Calculated properties

Q: What does r2SCAN meta-GGA give for WPt₈Zn₂ (space group C2/m)?
A: The interband part of Im ε(ω) at a photon energy of 3 eV is 20 and the interband part of Im ε(ω) at a photon energy of 5 eV is 6.5.